Computed values

slab of GaN with SiO2-covered polar faces, Ga atom (bonded to 1 O at 1.89 Å and 3 N at 1.91 to 2.00 Å; bonded to the added O; 1.3 Å into the GaN from the interface at the N face (000-1) of GaN) at an N dangling bond (backed by three Ga) with O in place of the N (charge 0; 1.0 Å into the GaN from the interface at the N face (000-1) of GaN) in a stack by HSE06 (remark: one small model of the interface) => q_Ga (IAO, ground state) 0.94 e